SevenNet-0 (machine-learned potential) run on CdHgSTe (space group P3m1), neutral cadmium antisite on the tellurium site (site 3 of 3), 36-atom cell, from the pure elements finished: ΔEf = 1.19 eV
PBEsol run on K3SeO4F (space group I4/mcm), chlorine at the fluorine position, 1 in 4 (remark: doubtful: this method may have relaxed the cell to another structure than the given one) finished: substitution energy = 1.51 eV